Simulation summary

crystal; space group; theory; formation energy [eV per atom]
potassium europium magnesium telluride (K₄EuMgTe₄); I222, No. 23; PBE; -1.12